Formula & Case & Method & Remark & Result \\
\hline
OH-terminated amorphous SiO$_2$ (4.1 OH nm⁻²) & reaction O-H* + HfCp(OMe)3 → O-Hf(C5H5)(OMe)2* + MeOH (HfCp(OMe)3 = (cyclopentadienyl)trimethoxohafnium) at a full inhibitor layer of bis(dimethylamino)dimethylsilane (bound by SiMe2(NMe2)2 + H* → SiC4H12N* + C2H7N; 2.1 per nm²), 1.45 nm² cell, gas at 10 Pa & transition-state theory on HSE06-D3(BJ)//r²SCAN+rVV10 & not checked against measurements; one patch of a glass that a learned potential made; the slab has a lower form; with estimated vibrations & lg(r$_{net}$ / s⁻¹) per site, competing pathways excluded, T = 150 °C -6.4; lg(r$_{net}$ / s⁻¹) per site, competing pathways excluded, T = 250 °C -6.3; lg(r$_{net}$ / s⁻¹) per site, competing pathways excluded, T = 350 °C -6.3 \\
amorphous Si$_3$N$_4$ with 4.3×10¹⁴ cm⁻² NH$_2$ and 4.3×10¹⁴ cm⁻² NH & reaction imidazole → N2C3H3* + H* (by N-H scission, opening one of the surface's Si-N bonds), 1.16 nm² cell, gas at 10 Pa & transition-state theory on HSE06-D3(BJ)//r²SCAN+rVV10 & r2SCAN+rVV10 missed its lab check on sticking probabilities; its edge-sharing tetrahedra may be unusually reactive; one patch of a glass that a learned potential made; the product can fall back, so it assumes a further step that takes 1 s; the slab has a lower form & lg(r$_{net}$ / s⁻¹) per site, competing pathways excluded, T = 150 °C -4.8; lg(r$_{net}$ / s⁻¹) per site, competing pathways excluded, T = 250 °C -6.3; lg(r$_{net}$ / s⁻¹) per site, competing pathways excluded, T = 350 °C -7.4; lg(r$_{net}$ / s⁻¹) per site, competing pathways excluded, T = 450 °C -8.1 \\
bare Ru(0001) & reaction Hf(NMe2)4 → C8H23HfN4* + H* (by C-H scission; Hf(NMe2)4 = tetrakis(dimethylamido)hafnium) at a full inhibitor layer of CF3COOH (bound by CF3COOH → C2O2F3* + ½ H2; 6.3 per nm²), less one molecule per cell,, 1.57 nm² cell, gas at 10 Pa & transition-state theory on r²SCAN+rVV10 & not checked against measurements; assumes that the H is carried off; the adsorbed precursor is ionized, so this holds only at about one per cell; with estimated vibrations & lg(r$_{net}$ / s⁻¹) per site, competing pathways excluded, T = 150 °C -5.0; lg(r$_{net}$ / s⁻¹) per site, competing pathways excluded, T = 250 °C -5.3; lg(r$_{net}$ / s⁻¹) per site, competing pathways excluded, T = 350 °C -5.5 \\
bare TiN(100) & reaction [C5H4N]* + Mo(PhEt)2 → [C5H4N]Mo(PhEt)* + PhEt (Mo(PhEt)2 = bis(ethylbenzene)molybdenum) at a full inhibitor layer of pyridine (bound by pyridine → C5H4N* + ½ H2; 4.5 per nm²), 1.78 nm² cell, gas at 10 Pa & transition-state theory on optB88-vdW//r²SCAN+rVV10 & not checked against measurements; a structure isn't fully relaxed; from a constrained structure, not a true saddle; its electronic state is in doubt; the final products' energy is unknown; with estimated vibrations & lg(r$_{net}$ / s⁻¹) per site, competing pathways excluded, T = 150 °C -63.1; lg(r$_{net}$ / s⁻¹) per site, competing pathways excluded, T = 250 °C -51.4; lg(r$_{net}$ / s⁻¹) per site, competing pathways excluded, T = 350 °C -43.4 \\
amorphous Al2O3 with 7.2 OH per nm² & reaction [C4H12NSi]* + Mo(C6H6)2 → [C4H12NSi]Mo(C6H6)* + C6H6 at a full inhibitor layer of bis(dimethylamino)dimethylsilane (bound by SiMe2(NMe2)2 + H* → SiC4H12N* + C2H7N; 1.8 per nm²), less one molecule per cell,, 1.11 nm² cell, gas at 10 Pa & transition-state theory on r²SCAN+rVV10 & not checked against measurements; a structure isn't fully relaxed; an unconfirmed saddle; one patch of a glass that a learned potential made; the slab has a lower form; with estimated vibrations & lg(r$_{net}$ / s⁻¹) per site, competing pathways excluded, T = 150 °C -23.0; lg(r$_{net}$ / s⁻¹) per site, competing pathways excluded, T = 250 °C -18.4; lg(r$_{net}$ / s⁻¹) per site, competing pathways excluded, T = 350 °C -15.3 \\
clean W(110) & reaction Mo(MeCp)(CO)2(NO) → O* + C8H7MoNO2* (Mo(MeCp)(CO)2(NO) = dicarbonyl(methylcyclopentadienyl)(nitrosyl)molybdenum) at a full inhibitor layer of acetylacetone (enol) (bound by Hacac → C5H7O2* + ½ H2; 2.7 per nm²), less one molecule per cell,, 1.48 nm² cell, gas at 10 Pa & transition-state theory on r²SCAN+rVV10 & not checked against measurements; from a constrained structure, not a true saddle; with estimated vibrations & lg(r$_{net}$ / s⁻¹) per site, competing pathways excluded, T = 150 °C 4.2; lg(r$_{net}$ / s⁻¹) per site, competing pathways excluded, T = 250 °C 4.2; lg(r$_{net}$ / s⁻¹) per site, competing pathways excluded, T = 350 °C 4.1 \\
OH-terminated amorphous HfO$_2$ (6.7 OH nm⁻²) & reaction O-H* + HfCl4 → O-HfCl3* + HCl at a full inhibitor layer of butylphosphonic acid (bound by BuPO3H2 + OH* → PC4H10O3* + H2O; 3.3 per nm²), less one molecule per cell,, 1.19 nm² cell, gas at 10 Pa & transition-state theory on ωB97M-V//r²SCAN+rVV10 & not checked against measurements; an unconfirmed saddle; one patch of a glass that a learned potential made; with estimated vibrations & lg(r$_{net}$ / s⁻¹) per site, competing pathways excluded, T = 150 °C 4.2; lg(r$_{net}$ / s⁻¹) per site, competing pathways excluded, T = 250 °C 4.1; lg(r$_{net}$ / s⁻¹) per site, competing pathways excluded, T = 350 °C 4.1 \\
bare Mo(110) & reaction Mo(NtBu)2(NMe2)2 → Mo(NtBu)2(NMe2)* + NMe2* (Mo(NtBu)2(NMe2)2 = bis(tert-butylimido)bis(dimethylamido)molybdenum) at a full inhibitor layer of butanal (bound by butanal → C4H7O* + ½ H2; 5.9 per nm²), 1.54 nm² cell, gas at 10 Pa & transition-state theory on r²SCAN+rVV10 & not checked against measurements; a structure isn't fully relaxed; from a constrained structure, not a true saddle; the final products' energy is unknown; with estimated vibrations & lg(r$_{net}$ / s⁻¹) per site, competing pathways excluded, T = 150 °C -62.6; lg(r$_{net}$ / s⁻¹) per site, competing pathways excluded, T = 250 °C -52.0; lg(r$_{net}$ / s⁻¹) per site, competing pathways excluded, T = 350 °C -44.8 \\